Calculated properties

Calculations on chalcopyrite CuGaTe2 (space group I-42d) (+3% uniaxial strain along [100]) with GLLB-SC yield an average electron effective mass of 0.06 m0. Calculations on RbAgC2 (space group P42/mmc) (on the lattice of CsAgC2) with LDA (remark: doubtful: it relaxed to a cell whose proportions differ from the given one's by over 8%) yield an average electron effective mass of 0.41 m0. Calculations on IrF3 (space group R-3c) with PBEsol (remark: doubtful) yield an average electron effective mass of 9.12 m0. With AK13, we obtain for monoclinic C2H10BN (space group P21/c, #14) (pressurized to 1.5 GPa) (remark: doubtful) an average electron effective mass of 2.70 m0. With PBEsol, we obtain for orthorhombic O4PtSe (space group Cmcm, #63) (pressurized to 5 GPa) an average electron effective mass of 0.52 m0. With TASK, we obtain for rhombohedral At2ClLa (space group R3m, #160) an average electron effective mass of 8.96 m0. With LDA+U, we obtain for rhombohedral CrO6Zn3 (space group R3, #146) an average electron effective mass of 0.55 m0. With LDA, we obtain for monoclinic C10H8N2 (space group P21/c, #14) (pressurized to 3 GPa) an average electron effective mass of 4.18 m0. With r2SCAN+D3(BJ), we obtain for Bi4Zr3O12 (space group I4/mmm) an average electron effective mass of 0.37 m0. Calculations on C2HgN2Se2 (space group C2/m) with rev-vdW-DF2 yield an average electron effective mass of 0.67 m0. With PBEsol, we obtain for SrCa2Ga4O9 (space group R32) (on the lattice of SrCa2In4O9) an average electron effective mass of 0.25 m0. Calculations on tetragonal CsK2MnS4 (space group I-42m, #121) with PBEsol (remark: doubtful) yield an average electron effective mass of 1.51 m0. With non-SCC DFTB+LJ (tight binding), we obtain for C20H14N2 (space group P-1) (at 1 GPa) (remark: doubtful) an average electron effective mass of 9.12 m0. With SG4, we obtain for orthorhombic PtSe4Sn (space group Imma, #74) (remark: doubtful: the gap is so narrow that the bands may be inverted) an average electron effective mass of 0.34 m0. With HISS, we obtain for rhombohedral F6OsSr (space group R-3, #148) (remark: doubtful) an average electron effective mass of 7.74 m0. Calculations on MgTa2O6 (space group P42/mnm) (+3% uniaxial strain along [110]) with HSE06 yield an average electron effective mass of 1.78 m0. With vdW-DF-cx, we obtain for inverse spinel magnesium orthotitanate (space group Imma, #74) an average electron effective mass of 1.46 m0. With HSE06, we obtain for zinc-blende magnesium selenide an average electron effective mass of 0.20 m0. With PBEsol, we obtain for rhombohedral Ba6MoO12W (space group R-3, #148) (remark: doubtful) an average electron effective mass of 1.57 m0. Calculations on tetragonal Ge7Si (space group P-4m2, #115) (pressurized to 1.5 GPa) with PBEsol (remark: doubtful: the gap is so narrow that the bands may be inverted) yield an average electron effective mass of 0.11 m0. With PBEsol, we obtain for rhombohedral Al2GaN5Sc2 (space group R-3m, #166) an average electron effective mass of 0.46 m0. With HSE06+D3, we obtain for orthorhombic CHN an average electron effective mass of 0.93 m0. Calculations on monoclinic C2H2Cl4 (space group P21/c, #14) with HSE06+D3(BJ) (remark: doubtful) yield an average electron effective mass of 1.48 m0. With HSE06+D3, we obtain for orthorhombic C14H8Se2 (space group Pbca, #61) an average electron effective mass of 2.66 m0.